DFT results

Compound & Space group & System & observed & Functional & Remark & Result \\
\hline
CoPt9Pd2 & P4/mmm & Ru substituting for Co, 1 in 4 & - & vdW-DF2 & not the ground state; doubtful & M_tot per cell 10.88 μB \\
SrPd3P & C2/m & - & - & PBEsol+DMFT & - & largest screened d-shell local moment in the paramagnetic phase 0.034 μB; max. instantaneous d moment 0.625 μB \\
geikielite (MgTiO₃) & - & - & band gap 3.7 eV (geikielite) & HSE & - & calculated largest energy gap near the Fermi level 5.344 eV; calculated gap between the highest occupied and lowest unoccupied levels 5.344 eV \\
ScIn6GaN8 & C2/m & neutral N vacancy (site 4 of 4), 32-atom cell & - & r²SCAN & - & calculated gap between the highest occupied and lowest unoccupied levels 0.000 eV \\
ZnNi₂Se₄ & I4₁/amd & In_{Zn}, site fraction 1/4 & - & rev-vdW-DF2 & doubtful: it includes the strain energy of another functional's geometry & substitutional energy 0.3 eV \\
Ce₅Fe₂B₆ & R3̄m & neutral Nᵢ, cell size N_atoms = 52 & - & r²SCAN+rVV10 & - & DOS within ~0.4 eV of E_F 0.905 states/eV per atom \\
Sc₅Co₄Cu & P4/mmm & (1 0 1) surface plane, 12.0 Å thick film & - & r²SCAN & - & DOS within ~0.2 eV of E_F 0.628 states/eV per atom \\
Ti₂MoCu & P4/mmm & (1 1 0) surface plane, 8.9 Å thick film & - & HSE & - & calculated E_gap 0.0 eV \\
Ti₃Mn₈Al & P3m1 & neutral v_{Ti} (next to 1 Al, 12 Mn and 3 Ti), cell size N_atoms = 36 & - & r²SCAN & - & avg. 1NN radial relaxation around the defect (+ outward, − inward) -0.026 Å; maximum atomic displacement in the host lattice 0.152 Å \\
Al₂S₂Se & I4₁md & neutral Se_{S}, cell size N_atoms = 40 & - & B3PW91 & - & calculated largest energy gap near the Fermi level 4.258 eV; calculated gap between the highest occupied and lowest unoccupied levels 4.258 eV \\
Ta3W & R-3m & (0001) surface, 5.6 Å film & - & HSE & - & DOS within ~0.2 eV of E_F 0.774 states/eV per atom \\
chalcopyrite CuAlS2 & I-42d & Ti substituting for Cu, 1 in 8 & undoped CuAlS2 (chalcopyrite, I-42d): band gap 3.5 eV (direct) & HLE16 & - & calculated largest energy gap near the Fermi level 1.917 eV; calculated gap between the highest occupied and lowest unoccupied levels 0.000 eV \\
Mg₂SnGeN₄ & Pmn2₁ & Au_{Mg}, site fraction 1/8 & - & mTASK & - & M_tot per cell 1 μB; highest spin moment of any atom 0.308 μB \\
FeTi₂O₅ & P1̄ & neutral v_{Ti}, 32-atom supercell, referenced to the pure elements & - & r²SCAN+rVV10 & - & ΔE_f 6.4 eV \\
Pd4Ni2Ge2Si & Amm2 & (010) surface, 10.9 Å film & - & GGA-PBEsol & - & calculated E_gap 0.0 eV \\
Hf₆CoSe₂ & P31m & Te_{Se}, site fraction 1/6 & - & SevenNet-0 (machine-learned potential) & - & substitutional energy 0.6 eV \\
Heusler FeCo₂Ge & Fm3̄m & Al_{Ge}, site fraction 1/8 & - & r²SCAN & - & DOS within ~0.4 eV of E_F 0.203 states/eV per atom; spin polarization near the Fermi level 50.30 %; M_tot per cell 47 μB; highest spin moment of any atom 3.120 μB \\
VOF₂ & P1 & Sc_{V} (site 4 of 4), site fraction 1/12 & - & r²SCAN & - & a-axis length 5.125 Å; cell length b 5.145 Å; c 9.194 Å; average distance from the dopant site to its 6 nearest neighbors 2.021 Å; relative variation of the volume per atom 1.304 % \\
Ga4GeSb2Se & I-42m & S substituting for Sb, 1 in 10 & - & MACE-MPA-0 (machine-learned potential) & - & substitutional energy -0.7 eV \\
BaZn3P3 & Pm-3n & neutral P vacancy, 28-atom cell, from the pure elements & - & r²SCAN & - & ΔE_f 1.7 eV \\
Hf₂CrIn & P4/mmm & (1 1 0) surface plane, 9.2 Å thick film & - & PET-OMat-S (machine-learned potential) & - & specific surface energy 1.7 J m⁻² \\
MnTa₂F₁₂ & P1̄ & nanosheet, 1 layer thick & - & HSEsol & - & net magnetization 0.3 Bohr magnetons per atom \\
Mg2Pt9Sn & P4/mmm & neutral Pt vacancy (site 3 of 4), 24-atom cell & - & r²SCAN & - & avg. 1NN radial relaxation around the defect (+ outward, − inward) -0.018 Å; maximum atomic displacement in the host lattice 0.092 Å \\
InGaAs2 & Pmm2 & Cd substituting for In (site 1 of 2), 1 in 6 & - & HSE & - & substitutional energy 1.1 eV \\